Computed values

SiO$_2$(101) (α-cristobalite, single SiOH: 4.9 nm⁻²), C atom (in C9H17HfN2O3; bonded to 3 H and N; one of 4 alike) of the adsorbed product of the step O-Hf(C5H5)(NMe2)2* + O3 → O-Hf(NMe2)2(C5H5O3)* (earlier: HfCp(NMe2)3 binds at O-H and loses NMe2 as HNMe2), coverage = 0.61/nm2 by r2SCAN ΔSCF on r2SCAN+rVV10 geometries (remark: its lab check passed, but had no case like this; the product may have lower forms) => C 1s BE (vs. E$_{vac}$ of the adsorbate-free surface, one-point calibration to experiment) 291.06 eV
(2×2)-O_hcp/Ru(0001) at θ_O = 0.25, C atom (in C6H5S; bonded to H and 2 C, and to Ru of the surface; C-C 1.44 to 1.45 Å, C-surface Ru 2.20 Å; one of 3 alike) of reacted PhSH (split into C6H5S (on O and Ru) and H (on Ru)), coverage = 0.99/nm2 by RPBE ΔSCF on r2SCAN+rVV10 geometries (remark: its lab check passed, but had no case like this; other products may be lower) => C 1s BE (vs. E$_F$, one-point calibration to experiment) 283.93 eV